## indium gallium selenide InGaSe2 (space group P63mc), 2D sheet, 1-layer slab
optB88-vdW results
remark: doubtful
E_vac − E_CBM: 4.61 eV

## barium hafnium zirconium sulfide Ba2HfZrS6 (space group P21/c)
DFT-r2SCAN results
remark: doubtful
hole effective mass mh* harmonically averaged over directions: 0.407 m_e

## PbSnSSe (11-20) (space group R3m), 6.3 Å slab
rev-vdW-DF2 results
ionisation energy: 4.44 eV

## zinc-blende CdSe, v_Se (q = 0) center, cell size N_atoms = 32
HSE06@PBE results
computed largest spacing between adjacent energy levels near the Fermi level: 1.676 eV
computed occupied-unoccupied gap: 1.676 eV
experiment: undoped CdSe (zincblende, F-43m): band gap = 1.7 eV (300 K)